Simulation summary

CdZn₂STe₂ (100) (Imm2), 12.6 Å thick film / PET-OMAD-S (machine-learned potential) / surface energy: 0.25 J/m2
CaIn2Bi2 (P63/mmc), (0001) surface, 9.2 Å film / hybrid DFT (HSE06) (remark: doubtful: it includes the strain energy of another functional's geometry) / surface energy: 0.63 J/m2
HfIr₂Zn (110) (Fm3̄m), 8.8 Å thick film / hybrid DFT (HSE06) (remark: doubtful: it includes the strain energy of another functional's geometry) / surface energy: 2.37 J/m2
Ti₂MoAu (110) (P4/mmm), 4.5 Å thick film / DFT (PBEsol) / surface energy: 2.04 J/m2
GdPtSi (110) (I4₁md), 5.8 Å thick film / hybrid DFT (HSE06) (remark: doubtful: it includes the strain energy of another functional's geometry) / surface energy: 1.40 J/m2
YInV₂O₈ (100) (I4̄m2), 7.0 Å thick film / DFT (PBEsol) / surface energy: 0.51 J/m2
LaCo₂Ga₅ (010) (Immm), 13.7 Å thick film / SevenNet-l3i5 (machine-learned potential) / surface energy: 1.03 J/m2
LiMgCl₂Br (010) (P2₁/m), 9.4 Å thick film / DFT (PBEsol) / surface energy: 0.28 J/m2